{"formula": "PbRh gate electrode on Al2O3", "xc": "r2SCAN", "remark": "a learned potential made the glass; this method failed a lab check: effective work function on HfO₂", "effective workfunction Φ_eff [eV]": 4.235}
{"formula": "crystalline Ta3AlN4 on amorphous HfO2 with 2 O/nm² between them", "xc": "r2SCAN", "remark": "a learned potential made the glass; this method failed its lab check", "effective workfunction Φ_eff [eV]": 4.403}
{"formula": "largely disordered NiSr gate electrode on ZrO2, interfacial oxygen 7 nm⁻²", "xc": "r2SCAN", "remark": "a learned potential made the glass; this method failed its lab check", "effective workfunction Φ_eff [eV]": 3.598}
{"formula": "Al3Si gate electrode on Al2O3", "xc": "r2SCAN", "remark": "a learned potential made the glass; this method failed a lab check: effective work function on HfO₂", "effective workfunction Φ_eff [eV]": 3.623}
{"formula": "MgZn gate electrode on HfO2", "xc": "r2SCAN", "remark": "a learned potential made the glass; this method failed a lab check: effective work function on HfO₂", "effective workfunction Φ_eff [eV]": 3.261}
{"formula": "crystalline CrPd gate electrode on ZrO2, interfacial oxygen 4.5 nm⁻²", "xc": "r2SCAN", "remark": "a learned potential made the glass; this method failed its lab check", "effective workfunction Φ_eff [eV]": 4.601}
{"formula": "crystalline Hf3TaC4 gate electrode on ZrO2, interfacial oxygen 4.5 nm⁻²", "xc": "r2SCAN", "remark": "a learned potential made the glass; this method failed its lab check", "effective workfunction Φ_eff [eV]": 3.298}
{"formula": "crystalline NbTiN2 gate electrode on HfO2, interfacial oxygen 2 nm⁻²", "xc": "r2SCAN", "remark": "a learned potential made the glass; this method failed its lab check", "effective workfunction Φ_eff [eV]": 4.359}
{"formula": "AuPt gate electrode on SiO2", "xc": "r2SCAN", "remark": "a learned potential made the glass", "effective workfunction Φ_eff [eV]": 5.035, "vacuum work function of the separated metal slab [eV]": 5.275, "unrelaxed work of separation [J/m²]": 0.229}
{"formula": "crystalline Ni3Ir on amorphous ZrO2", "xc": "r2SCAN", "remark": "a learned potential made the glass; this method failed its lab check", "effective workfunction Φ_eff [eV]": 4.675}
{"formula": "crystalline Hf3ZrC4 gate electrode on Al2O3, interfacial oxygen 2 nm⁻²", "xc": "r2SCAN", "remark": "a learned potential made the glass; this method failed its lab check", "effective workfunction Φ_eff [eV]": 5.346}
{"formula": "crystalline MoWC2 on amorphous Al2O3", "xc": "r2SCAN", "remark": "a learned potential made the glass; this method failed its lab check", "effective workfunction Φ_eff [eV]": 4.248}